| formula | case | method | remark | result |
|---|---|---|---|---|
| 5-layer stack of BN in Ab Bc Ca Ac Ba stacking | atomic planes listed from the bottom, A/B/C for anions and a/b/c for cations | optB86b-vdW | not checked against measurements; this method probably binds layers somewhat too strongly | per-interface interlayer cohesive energy 25.46 meV/Å² |
| R-stacked bilayer MoS2 sliding from the AbA BcB to the AbA CaC configuration | anion sites in capitals, lowest plane first, at a biaxial strain of -2% | rev-vdW-DF2 | not checked against measurements; this method probably binds layers somewhat too strongly | energy per unit area required to separate the layers 22.76 meV/Å²; sliding activation barrier E_a 14.89 meV per unit cell; areal sliding energy barrier 1.789 meV/Å² |
| 4-monolayer WSe2 film in the AbA/BcB/CaC/AbA configuration | atomic planes listed from the bottom, A/B/C for anions and a/b/c for cations | optB86b-vdW | not checked against measurements; sensitive to the choice of valence shells | per-interface interlayer cohesive energy 24.80 meV/Å² |
| ZrSSe (S-Zr-Se from the bottom) on ZrS2 bilayer as its top layer slides from the AbC AbC into the AbC BcA stacking | registry given bottom first, anions in caps, strained to a shared lattice constant a | r2SCAN+rVV10 | not checked against measurements | interlayer binding energy per unit area in AbC AbC stacking 16.90 meV/Å²; energy barrier for sliding out of AbC AbC stacking 25.58 meV per unit cell; areal sliding energy barrier out of AbC AbC stacking 2.153 meV/Å²; sliding barrier out of AbC BcA stacking 3.97 meV per unit cell; peak interlayer shear stress out of AbC AbC stacking 410 MPa |